First-principles data

With DFT (PBEsol), we obtain for L12 LaTl<sub>3</sub> a density of states N(E) averaged over approximately E<sub>F</sub> ± 0.4 eV of 0.414 states/eV per atom. Calculations on Ag substituting for Cu in CuTe2 (Pa-3) (1 in 8) with DFT (PBE) yield a density of states N(E) averaged over approximately E<sub>F</sub> ± 0.4 eV of 0.615 states/eV per atom. Calculations on TiNbSi<sub>4</sub> (Amm2) with DFT (PBEsol) yield a density of states N(E) averaged over approximately E<sub>F</sub> ± 0.4 eV of 0.399 states/eV per atom. Calculations on LaPt<sub>3</sub>Ga<sub>2</sub> (P6/mmm) with optB88-vdW yield a density of states N(E) averaged over approximately E<sub>F</sub> ± 0.4 eV of 0.437 states/eV per atom. With DFT (PBE), we obtain for a neutral Ir vacancy defect (VIr) in Li<sub>2</sub>IrIn (F-43m) (32-atom supercell) a density of states N(E) averaged over approximately E<sub>F</sub> ± 0.4 eV of 0.346 states/eV per atom. Calculations on NiAl<sub>3</sub> (P-6m2) with revPBE yield a density of states N(E) averaged over approximately E<sub>F</sub> ± 0.4 eV of 0.434 states/eV per atom. With GFN1-xTB (tight binding), we obtain for Te substituting for S (site 3 of 4) in NbW3S8 (Pmm2) (1 in 16) a density of states N(E) averaged over approximately E<sub>F</sub> ± 0.4 eV of 0.292 states/eV per atom. Calculations on ZrSeTe (P3m1) with rSCAN yield a density of states N(E) averaged over approximately E<sub>F</sub> ± 0.4 eV of 0.207 states/eV per atom.